{"formula": "Hf1 Ti2 Zn3", "sg": "P4/mmm", "case": "(110) facet, film thickness 8.9 Å", "xc": "PBEsol+DMFT", "largest long-lived d-shell local moment in the paramagnetic state [μ_B]": 0.632, "largest equal-time local magnetic moment of any d shell [μ_B]": 1.869, "effective mass enhancement": 1.318}
{"formula": "K2RuBr6", "sg": "C2/m", "xc": "PBEsol+DMFT", "largest long-lived d-shell local moment in the paramagnetic state [μ_B]": 1.768, "largest equal-time local magnetic moment of any d shell [μ_B]": 2.157}
{"formula": "Mn1 Si1 Sr1", "case": "(100)-oriented film, ≈10-Å-thick layer with the outermost Sr substituted by La, indices in the ordered crystal's lattice basis", "xc": "PBEsol+DMFT", "largest long-lived d-shell local moment in the paramagnetic state [μ_B]": 1.696, "largest equal-time local magnetic moment of any d shell [μ_B]": 2.498, "effective mass enhancement": 2.737}
{"formula": "Fe1 Pt2 Zn1", "sg": "P4/mmm", "case": "(110) facet, film thickness 3.9 Å", "xc": "PBEsol+DMFT", "largest long-lived d-shell local moment in the paramagnetic state [μ_B]": 2.884, "largest equal-time local magnetic moment of any d shell [μ_B]": 3.014}
{"formula": "C1 N4 V2 W3", "sg": "P3m1", "xc": "PBEsol+DMFT", "largest long-lived d-shell local moment in the paramagnetic state [μ_B]": 0.157, "largest equal-time local magnetic moment of any d shell [μ_B]": 1.723}
{"formula": "Au3 V1", "sg": "Pm-3m", "xc": "PBEsol+DMFT", "largest long-lived d-shell local moment in the paramagnetic state [μ_B]": 3.338, "largest equal-time local magnetic moment of any d shell [μ_B]": 3.490}
{"formula": "α-Cu2As2O7", "case": "Cl dopant on an O site (site 1 of 4), 1 of 28 replaced", "xc": "PBEsol+DMFT", "remark": "not the ground state; doubtful: the run may have ended in a false, metastable or unconverged electronic or spin state", "largest long-lived d-shell local moment in the paramagnetic state [μ_B]": 0.965, "largest equal-time local magnetic moment of any d shell [μ_B]": 0.993}
{"formula": "MnNi3S4", "sg": "P-43m", "xc": "PBEsol+DMFT", "largest long-lived d-shell local moment in the paramagnetic state [μ_B]": 0.204, "largest equal-time local magnetic moment of any d shell [μ_B]": 2.013}
{"formula": "Ba2 Cr1 Mo1 O6", "sg": "Fm-3m", "case": "Al dopant on a Mo site, 1 of 4 replaced", "xc": "PBEsol+DMFT", "largest long-lived d-shell local moment in the paramagnetic state [μ_B]": 2.844, "largest equal-time local magnetic moment of any d shell [μ_B]": 3.022}
{"formula": "Ga1 Ge1 Mn4", "sg": "Cmcm", "xc": "PBEsol+DMFT", "largest long-lived d-shell local moment in the paramagnetic state [μ_B]": 3.479, "largest equal-time local magnetic moment of any d shell [μ_B]": 3.641}
{"formula": "Heusler HfNi2Ga", "case": "(110) facet, film thickness 4.2 Å", "xc": "PBEsol+DMFT", "largest long-lived d-shell local moment in the paramagnetic state [μ_B]": 0.054, "largest equal-time local magnetic moment of any d shell [μ_B]": 1.017, "effective mass enhancement": 1.105}
{"formula": "Co1 Mn1", "sg": "Pmma", "case": "(100) facet, film thickness 9.7 Å", "xc": "PBEsol+DMFT", "largest long-lived d-shell local moment in the paramagnetic state [μ_B]": 1.664, "largest equal-time local magnetic moment of any d shell [μ_B]": 2.630, "effective mass enhancement": 2.103}
{"formula": "Ni1 O6 V2", "sg": "C2/c", "xc": "PBEsol+DMFT", "largest long-lived d-shell local moment in the paramagnetic state [μ_B]": 1.844, "largest equal-time local magnetic moment of any d shell [μ_B]": 1.893}
{"formula": "orthorhombic perovskite KMnF3", "sg": "Pnma", "xc": "PBEsol+DMFT", "remark": "not the ground state", "largest long-lived d-shell local moment in the paramagnetic state [μ_B]": 4.912, "largest equal-time local magnetic moment of any d shell [μ_B]": 4.920}
{"formula": "Ge2 Mn6 P1", "sg": "P-62m", "xc": "PBEsol+DMFT", "largest long-lived d-shell local moment in the paramagnetic state [μ_B]": 3.049, "largest equal-time local magnetic moment of any d shell [μ_B]": 3.312}
{"formula": "MgNi6As4", "sg": "P-6m2", "xc": "PBEsol+DMFT", "largest long-lived d-shell local moment in the paramagnetic state [μ_B]": 0.068, "largest equal-time local magnetic moment of any d shell [μ_B]": 1.004, "effective mass enhancement": 1.292}